DFT results

* orthorhombic Al2CuRu (space group #65), Al_Ru[0] defect (next to 8 Al, 3 Cu and 3 Ru), 32-atom simulation cell: LAK DOS within ~0.4 eV of EF 0.274 states/eV per atom
* Hf3ZrS8 (space group P-3m1), sheet, 1 layer: PBE+D3(BJ) orientationally averaged effective hole mass (harmonic average) 0.255 m0
* MgMn (space group Pm-3m), Zn substituting for Mn, 1 in 16: optB88-vdW (remark: doubtful: it includes the strain energy of another functional's geometry) ΔE_sub -0.67 eV
* HfZrO4 (space group Cmmm), (010) surface, 10.4 Å film: DFT (PBE) average nearest-neighbor distance 2.036 angstrom, film thickness (nucleus to nucleus) 9.497 angstrom, min. internuclear distance 1.978 angstrom